Calculations on Nb2WSe4S2 (R3m, #160) with r2SCAN+rVV10 yield a calculated band gap of 0.00 eV.

With r2SCAN, we obtain for LaRuPtGa2 (P4/nmm, #129) a calculated band gap of 0.00 eV.

Calculations on C9H5ClN2O2 (P-1, #2) with HSE06 yield a calculated band gap of 3.40 eV.

With HSE06, we obtain for BaAs (P-6m2) a calculated band gap of 0.88 eV.

With HSE06, we obtain for Rb3Sr2US6 (C2/m, #12) a calculated band gap of 2.82 eV.

With r2SCAN, we obtain for Fr3OsH7 (Fmm2, #42) a calculated band gap of 2.25 eV.

Calculations on KAsH2 (Pmmn, #59) with HSE06 yield a calculated band gap of 2.52 eV.

In the lab, BaO (Fm-3m) shows a band gap of 4.2 eV (single crystal). Calculations on rock-salt BaO (Fm-3m) with HSE06 yield a calculated band gap of 3.27 eV.

Calculations on SrSeO3 (P21/c, #14) with r2SCAN yield a calculated band gap of 4.92 eV.

Calculations on C10H6F4I2N2S (P-1, #2) with HSE06 yield a calculated band gap of 3.16 eV.

Calculations on Au4BrCl3 (Cmm2, #35) with HSE06 yield a calculated band gap of 2.76 eV.

Calculations on CsCrCl3 (C2/c, #15) with r2SCAN+U+rVV10 yield a calculated band gap of 1.62 eV.

With HSE06, we obtain for NiVSe2 (P21/c, #14) a calculated band gap of 0.80 eV.

With HSE06, we obtain for C30H36N2O2 (P-1, #2) a calculated band gap of 3.31 eV.

Calculations on La2TiZnSb2O2 (P-4m2) with HSE06 yield a calculated band gap of 0.00 eV.

With HSE06, we obtain for La2PoO2 (I4/mmm, #139) a calculated band gap of 2.31 eV.

Calculations on LiBa2CuH6 (Fm-3m, #225) with HSE06 yield a calculated band gap of 1.97 eV.

With HSE06, we obtain for PuHO (P4/nmm, #129) a calculated band gap of 2.22 eV.

Calculations on C16H12N2S4 (P-1, #2) with HSE06 yield a calculated band gap of 3.50 eV.

Experimentally, CaZnOS (P63mc) has a band gap of 3.7 eV (hexagonal). With HSE06, we obtain for CaZnOS (P63mc, #186) a calculated band gap of 4.04 eV.

Calculations on BaVAs2O8 (P21/c, #14) with HSE06 yield a calculated band gap of 4.16 eV.

With r2SCAN, we obtain for TiPd5Cu2 (Pbam, #55) a calculated band gap of 0.00 eV.

With HSE06, we obtain for CsCdAsSe3 (P21/c, #14) a calculated band gap of 2.83 eV.

Calculations on LaHf2N3 (P-3m1) with HSE06 yield a calculated band gap of 0.00 eV.

Calculations on C12H20N6O8S2Zn (C2/m, #12) with HSE06 yield a calculated band gap of 3.00 eV.

With HSE06, we obtain for AuCr(SO4)2 (C2/m) a calculated band gap of 3.50 eV.

With HSE06, we obtain for CsBe2P3O10 (C2/c, #15) a calculated band gap of 7.65 eV.

Calculations on AgCu7F12 (Im-3, #204) with HSE06 yield a calculated band gap of 0.00 eV.

With r2SCAN, we obtain for Ba2Zn4Ge3Bi (P-4m2, #115) a calculated band gap of 0.00 eV.

Calculations on Li2GeF6 (P321, #150) with HSE06 yield a calculated band gap of 9.10 eV.

Calculations on CaLa2PtO6 (P21/c, #14) with HSE06 yield a calculated band gap of 4.07 eV.

With r2SCAN, we obtain for Pt3Ga2As (Cmcm, #63) a calculated band gap of 0.00 eV.